## Ru₆Zn₄SiGe [C2/m, monoclinic]
HSEsol results
computed bandgap: 0.0 eV

## B2 RuAl [Pm3̄m, cubic], +1% biaxial strain in the (110) plane
DFT (r2SCAN) results
DOS within ~0.2 eV of EF: 0.774 states/eV per atom
average vF: 5.712 10⁵ m/s
intraband plasma frequency ωp (isotropic average): 7.913 eV
⟨ρλ⟩ (orientational average): 5.630 10⁻¹⁶ Ω m²
energy relative to the unstrained structure: 3.488 meV atom⁻¹
average in-plane stress (tensile positive): 4.094 GPa

## MgCd2SbClI2 [Pm]
EV93 results
remark: doubtful
direction-averaged optical dielectric constant: 4.827
direction-averaged n(0): 2.197

## ZnO [P63mc]
DFT (r2SCAN) results
calculated density: 5.727 g cm⁻³
average nearest-neighbor distance: 1.971 Å
length of lattice vector a: 3.222 Å
c lattice constant: 26.25 Å
⟨dNN⟩ (O site, 4-fold coordination): 1.972 Å
expt.: ZnO (zincite, P63mc): density = 5.66 g/cm³ (293 K)

## SnZnSeTe [Pmn2₁, orthorhombic]
rVV10 results
average volume per atom: 31 Å3/atom

## Tl₂SCl₄IBr [I4mm, tetragonal]
DD-r2SCANH results
computed bandgap: 2.7 eV

## silver boride Ag₂B [Immm, orthorhombic]
PET-MAD-S 1.6 (machine-learned potential) results
bulk modulus: 101 GPa

## SrMg₅N₂Sb₂ [I4/mmm, tetragonal]
vdW-DF-cx results
computed bandgap: 0.3 eV

## cubic ZrO₂ [Fm3̄m, cubic]
PET-MAD-S 1.6 (machine-learned potential) results
Γ-point frequency of the computational cell's topmost phonon branch: 689.5 cm⁻¹

## WCu₂Ni intermetallic [I4/mmm, tetragonal]
DFT (PBEsol) results
Debye characteristic temperature from elastic data: 351.1 K

## lanthanum gallium selenide LaGaSe₂ [Pmn2₁, orthorhombic]
PET-OMat-S (machine-learned potential) results
average volume per atom: 25 Å3/atom

## strontium mercury indium germanide SrHgIn₂Ge [I4mm, tetragonal], -0.8% biaxial strain in the (110) plane
DFT (PBEsol) results
length of lattice vector a: 4.719 Å
c lattice constant: 11.59 Å
calculated density: 7.602 g cm⁻³
average nearest-neighbor distance: 2.875 Å
shortest center-to-vertex distance in the In coordination polyhedron: 2.831 Å
longest In bond length in the first coordination shell: 2.876 Å

## Lu₂RuNi₃ intermetallic [R3̄m, rhombohedral], -2.4% biaxial strain in the (10-10) plane
DFT (r2SCAN) results
computed bandgap: 0.0 eV

## Sc3Ga [Pm-3m]
DFT (PBEsol) results
formation energy from the elements: -0.3 eV/atom

## InGa₃P₂As₂ [R3m, rhombohedral]
DFT (PBEsol) results
lowest Γ-point phonon frequency excluding acoustic modes (imaginary reported as negative): 41.17 cm⁻¹
isotropic average of the lattice thermal conductivity tensor at 300 K: 17.01 W m⁻¹ K⁻¹
κph(300 K) perpendicular to the c axis: 19.49 W m⁻¹ K⁻¹
isotopically pure lattice thermal conductivity κ_pure at 300 K, averaged over x, y and z: 17.27 W m⁻¹ K⁻¹

## CaLaNi2Si4 [Amm2], +3% biaxial strain in the (100) plane, other dimensions held
DFT (PBEsol) results
remark: without LO-TO splitting
highest optical phonon frequency at Γ: 363 cm⁻¹

## Sn₅SSe₃Te [R3m, rhombohedral]
DFT (PBEsol) results
average volume per atom: 27 Å3/atom

## vanadium tungsten germanide V₆WGe [Pm3̄, cubic]
GAM results
average volume per atom: 14 Å3/atom

## Cd₂Mg₄S₅O [Cm, monoclinic]
AM05 results
remark: doubtful: it includes the strain energy of another functional's geometry
CdMg₂O₃–CdMg₂S₃ mixing energy (P3m1 endmembers as reference): 35.16 meV atom⁻¹

## barium lead selenide BaPb₃Se₄ [Cmmm, orthorhombic]
DFT (PBEsol) results
remark: doubtful
electron effective mass: 0.14 m_e

## calcium magnesium titanium oxide CaMgTi₂O₆ [R3, rhombohedral]
hybrid DFT (HSE06) results
MgTiO₃–CaTiO₃ mixing energy (R3̄ endmembers as reference): 10.79 meV atom⁻¹

## HfRuSn intermetallic [F4̄3m, cubic]
hybrid DFT (HSE06) results
computed bandgap: 0.0 eV

## Ca₂Ag intermetallic [I4/mmm, tetragonal]
DFT (PBEsol) results
room-temperature resistivity: 12 uOhm cm

## GaAlIn₂NAs₃ [Pmm2, orthorhombic]
optB88-vdW results
average volume per atom: 23 Å3/atom

## molybdenum gallium antimonide Mo₆GaSb [Pm3̄, cubic]
DFT (r2SCAN) results
room-temperature resistivity: 17 uOhm cm

## francium palladium hydride FrPdH₂ [Cmcm, orthorhombic]
hybrid DFT (HSE06) results
average volume per atom: 24 Å3/atom

## MgIn₂GeN₄ [I4̄2m, tetragonal], -1.5% biaxial strain in the (100) plane, other dimensions held
MS1 results
computed minimum direct band gap: 1.115 eV

## MgZn₅S₂Te₄ [P3m1, trigonal]
DFT (PBEsol) results
electron effective mass: 0.12 m_e

## Al₅PAs₄ [R3m, rhombohedral]
DFT (r2SCAN) results
direction-averaged hole mass mh (harmonic mean): 0.293 m_e

## TaWV₄ intermetallic [Cmmm, orthorhombic]
DFT (PBEsol) results
Debye characteristic temperature from elastic data: 282.6 K

## LiSb₃O₄Cl₂ [Amm2, orthorhombic], +3% biaxial strain in the (100) plane
AM05 results
average volume per atom: 17 Å3/atom

## cobalt tin fluoride CoSnF₆ [R3̄, rhombohedral]
MACE-MPA-0 (machine-learned potential) results
lowest Γ-point phonon frequency excluding acoustic modes (imaginary reported as negative): 89.47 cm⁻¹